According to WC, ClCsI2Pb (space group Pmmm, #47) (4 GPa) has an average electron effective mass of 0.27 m0.
At the r²SCAN level, CdIn4O8Zn (space group F-43m, #216) (ε = +1.5% along [001], all other strain components zero) shows an average electron effective mass of 0.20 m0.
At the AM05 level, Al2LuO6Y (space group Imm2, #44) shows an average electron effective mass of 0.78 m0.
According to SCAN, Cs2TaNbO6 (space group Pmm2) (remark: doubtful) has an average electron effective mass of 0.54 m0.
According to r²SCAN, lead zirconium oxide (space group P4mm, #99) has an average electron effective mass of 0.34 m0.
At the WC level, CdMgTe3Zn (space group P3m1, #156) shows an average electron effective mass of 0.09 m0.
At the PBE+D3(BJ) level, 2H-tungsten(IV) selenide (shear strain of +4.5% between the [1-100] and [0001] directions) (remark: doubtful) shows an average electron effective mass of 0.45 m0.
At the LDA level, alpha-beryllium dichloride (space group Ibam, #72) (-2% isotropic strain within the (100) plane) shows an average electron effective mass of 0.37 m0.
At the PBE level, BrCl5RbTl5 (space group Pmmm, #47) (-2.4% isotropic strain within the (001) plane) shows an average electron effective mass of 0.37 m0.
At the LAK level, BeKSb (space group P63/mmc, #194) shows an average electron effective mass of 0.49 m0.
At the rev-vdW-DF2 level, Ge2SbScSe5 (space group P3m1, #156) (remark: doubtful) shows an average electron effective mass of 0.58 m0.
At the WC level, BiMn2O7V (space group Cm, #8) shows an average electron effective mass of 1.03 m0.